Simulation summary

rev-vdW-DF2 predicts that SnGeSSe [Pmc2₁, #26] has an energy of formation of -0.40 eV per atom. r2SCAN meta-GGA gives the (010) surface plane of HfZrTiN₃ [Imm2, #44] (4.4 Å thin film) a work function of 2.55 eV. r2SCAN meta-GGA predicts that the (11-20) surface plane of Hf₂CN [R-3m, #166] (8.1 Å thin film) has a density of states within about 0.2 eV of the Fermi level of 0.325 states/eV per atom. r2SCAN meta-GGA predicts that the (11-20) surface plane of GeSb₂Se₄ [R-3m, #166] (5.7 Å thin film) (remark: doubtful: it includes the strain energy of another functional's geometry) has a surface energy of 0.00 J/m². DFT (PBEsol) predicts that neutral antisite Sb on the Mg sublattice (SbMg) (site 4 of 7) in Mg₁₄SnSb [Amm2, #38] (supercell size: 32 atoms) has a mean outward shift of the defect site's first shell of neighbours of -0.003 Å and a largest shift of a host atom of 0.064 Å. r2SCAN meta-GGA gives the (11-20) surface of Ga2Al2SbAs3 [R3m] (6.2 Å film) an electron affinity of 4.80 eV. DFT (PBE) predicts that SrZnAlSi₂ [P3m1, #156] has a lattice constant a of 4.158 Å, a lattice constant c of 7.545 Å, a density of 3.471 g/cm³, a mean distance to the nearest neighbour of 2.658 Å and a shortest distance between two atoms of 2.517 Å. DFT (PBE) predicts that the (001) surface plane of ScLuO₃ [C2/m, #12] (11.7 Å thin film) has a mean distance to the nearest neighbour of 2.099 Å, a distance between the film's outermost nuclei of 10.38 Å and a shortest distance between two atoms of 1.998 Å.